First-principles data

VRuSi [I4mm, no. 107], lattice fixed to that of MoRuSi
functional: HSE06
near-Fermi-level density of states (DOS, window half-width ≈ 0.2 eV): 0.578 states/eV per atom
average band velocity magnitude at E$_F$: 3.884 10⁵ m/s

TiVSi [P4/nmm, no. 129], +2% uniaxial deformation along [100]
functional: WC
near-Fermi-level density of states (DOS, window half-width ≈ 0.2 eV): 0.535 states/eV per atom

C15 ZrCo2 [Fd-3m]
functional: GGA-PBEsol
near-Fermi-level density of states (DOS, window half-width ≈ 0.2 eV): 1.238 states/eV per atom
Voigt–Reuss–Hill shear modulus: 97.08 GPa
modulus of elasticity (Hill average): 251.9 GPa
c$_{11}$: 311.0 GPa
c$_{12}$: 155.4 GPa
c$_{44}$: 112.6 GPa
measured: C11 = 233 GPa

PtAlF$_6$ [C2/m, no. 12]
functional: vdW-DF3-opt1
remark: doubtful: the average over energy may be far from the value at the Fermi level itself, and can even change the other way
near-Fermi-level density of states (DOS, window half-width ≈ 0.2 eV): 0.681 states/eV per atom

LaHg$_3$Al [I4mm, no. 107], (001) biaxial strain, ε = -1%
functional: v2-sregTM
near-Fermi-level density of states (DOS, window half-width ≈ 0.2 eV): 0.421 states/eV per atom

NiMgGa [Amm2, no. 38]
functional: HSE06
remark: doubtful: the k-mesh, or the interpolation on it, may be too coarse
near-Fermi-level density of states (DOS, window half-width ≈ 0.2 eV): 0.358 states/eV per atom

BaMg$_4$Ga$_2$Sn [P4/mmm, no. 123]
functional: HSE06
near-Fermi-level density of states (DOS, window half-width ≈ 0.2 eV): 0.311 states/eV per atom
Voigt–Reuss–Hill shear modulus: 29.23 GPa
modulus of elasticity (Hill average): 70.83 GPa
c$_{11}$: 75.23 GPa
c$_{12}$: 23.67 GPa
c$_{13}$: 23.54 GPa

TaTiW$_2$ [Fm$\bar{3}$m, no. 225]
functional: rSCAN
near-Fermi-level density of states (DOS, window half-width ≈ 0.2 eV): 1.144 states/eV per atom
average band velocity magnitude at E$_F$: 5.470 10⁵ m/s

Ir3Ga2Al [P4/mmm], +1.5% biaxial strain in the (001) plane
functional: TM
remark: doubtful: the average over energy may be far from the value at the Fermi level itself, and can even change the other way
near-Fermi-level density of states (DOS, window half-width ≈ 0.2 eV): 0.485 states/eV per atom

Ca2RhNi2 [Immm]
functional: r2SCAN+rVV10
near-Fermi-level density of states (DOS, window half-width ≈ 0.2 eV): 0.553 states/eV per atom

Hf$_2$Nb$_3$Pt [R$\bar{3}$m, no. 166]
functional: MS-B86bl
near-Fermi-level density of states (DOS, window half-width ≈ 0.2 eV): 0.726 states/eV per atom

Ta2Ga [P63/mmc]
functional: HSE06
near-Fermi-level density of states (DOS, window half-width ≈ 0.2 eV): 0.504 states/eV per atom

TiZrTaSe$_6$ [P3m1, no. 156], (0001) biaxial strain, ε = -0.75%
functional: rVV10
near-Fermi-level density of states (DOS, window half-width ≈ 0.2 eV): 0.416 states/eV per atom
strain energy per atom: 0.945 meV atom⁻¹
avg. in-plane stress (+ = tension): -0.966 GPa

Zr$_2$CO [Pmma, no. 51], lattice fixed to that of Zr$_2$CN
functional: BEEF-vdW
near-Fermi-level density of states (DOS, window half-width ≈ 0.2 eV): 0.267 states/eV per atom

TaTi$_2$W$_2$Mo [Amm2, no. 38]
functional: HSE06
near-Fermi-level density of states (DOS, window half-width ≈ 0.2 eV): 0.651 states/eV per atom

MoPd$_4$ [I4/m, no. 87], (001) biaxial strain, ε = +1%
functional: LDA
near-Fermi-level density of states (DOS, window half-width ≈ 0.2 eV): 0.786 states/eV per atom
strain energy per atom: 2.423 meV atom⁻¹
avg. in-plane stress (+ = tension): 2.696 GPa